First-principles data

BaSnF4 in P21, on the lattice of PbSnF4 by GGA-PBE => avg. NN distance at the Ba site (6 neighbors) 2.695 Å
M'-type yttrium orthotantalate, started as Pc by MACE-MPA-0 (machine-learned potential) => structural energy difference relative to the P2/c form 0.00 meV/atom
CdZnTe2 in P3m1 by r²SCAN (remark: without LO-TO splitting) => highest-frequency Γ mode without LO–TO splitting 171 cm^-1
ordered Hg0.2Zn0.8S in R3m, -1% uniaxial strain along [1-100] by GGA-PBEsol => calculated band-gap energy 0.83 eV
BaSrHf2O6 in P4/mmm, +3% biaxial strain in the (001) plane by PET-MAD-S 1.6+D3(BJ) (machine-learned potential) => strain energy E_s 28.55 meV/atom, avg. in-plane stress (+ = tension) 10.14 GPa
HgCdSeTe in Pmm2, on the lattice of HgZnSeTe by PBE+D3 => calculated band-gap energy 0.00 eV
TaW2ReSe8 in Pmm2 by PBE+D3(BJ) => electronic density of states near the Fermi level (within about 0.4 eV) 0.379 states/eV per atom
aluminium tantalate in I-4m2, -1% biaxial strain in the (001) plane by r²SCAN => strain energy E_s 3.065 meV/atom, avg. in-plane stress (+ = tension) -3.936 GPa
Mg8Se2Te3S3 in Pm by MACE-MPA-0 (machine-learned potential) => volume per atom 28.2 Å³ per atom
SrCaTi2O6 in P4/mmm, on the lattice of SrCaHf2O6 by HSE => calculated direct gap E_g,dir 3.111 eV
HfZrNbN3 in P21/m by revTPSS (remark: doubtful: it includes the strain energy of another functional's geometry) => ΔH_f -1.59 eV per atom
orthorhombic lanthanum scandium oxide, +3% uniaxial strain along [100] by GGA-PBEsol => strain energy E_s 6.684 meV/atom, uniaxial stress σ (positive in tension) 5.506 GPa
2H-tungsten(IV) selenide, at 3 GPa by GW (G₀W₀@LDA) (remark: doubtful) => calculated band-gap energy 1.18 eV; vs observed: WSe2 (2H, P63/mmc) at ambient pressure: band gap = 1.2 eV (bulk, indirect)
Ti2HfCN2 in P-3m1 by PET-OMat-S (machine-learned potential) (remark: without LO-TO splitting) => highest-frequency Γ mode without LO–TO splitting 624 cm^-1
GeSi3C4 in Pmm2 by r²SCAN+rVV10 => electronic density of states near the Fermi level (within about 0.2 eV) 0.160 states/eV per atom
La2YLuO6 in Pm, +1.6% biaxial strain in the (100) plane by GGA-PBE (remark: doubtful) => directionally averaged hole effective mass (harmonic mean) 3.735 m0
ordered W0.375Mo0.625N in P-3m1, at 6 GPa by vdW-DF-C09 => electronic density of states near the Fermi level (within about 0.4 eV) 0.371 states/eV per atom
3C-carborundum in F-43m, +1.5% uniaxial strain along [110] by GFN1-xTB (tight binding) (remark: doubtful: the result may have an error that comes from the set-up or the analysis) => electron effective mass m* 0.44 m0; vs observed: unstrained SiC (zincblende, F-43m): electron mass = 0.31 m_e
Ag2AlBC2 in P-6m2 by MACE-MPA-0 (machine-learned potential) (remark: doubtful: it relaxed to a cell whose proportions differ from the given one's by over 8%) => minimum optical phonon frequency ω_min at the Γ point (imaginary modes negative) -222.7 cm^-1
PdNi3 in Fm-3m, at 12 GPa by GGA-PBEsol => electronic density of states near the Fermi level (within about 0.2 eV) 1.564 states/eV per atom, Fermi-surface average of v_F 2.518 10⁵ m/s, degree of spin polarisation around E_F -42.36 %, maximum local spin moment 0.556 μ_B
SnGeSe2 in Cmc21 by rev-vdW-DF2 (remark: doubtful: the gap is so narrow that the bands may be inverted) => electron effective mass m* 0.25 m0
TiSnTeSSe2, sheet, +2% biaxial strain in its plane by HSE (remark: doubtful: the step to a band edge, which was taken from another method's bands, may not hold here) => ionization potential 6.06 eV
ordered ZrS1.5Se0.5 in P3m1 by rVV10 => unit-cell edge length a 3.731 Å, lattice parameter c 11.84 Å, D_calc 4.159 g/cm^3, mean nearest-neighbor separation 2.610 Å
TlI-type tin(II) sulfide, +0.8% uniaxial strain along [001] by PBE0@PBE (remark: doubtful) => calculated band-gap energy 1.31 eV; vs observed: unstrained SnS (Pnma): band gap = 1.06 eV (single crystal, 300 K, indirect, XPS and IPES)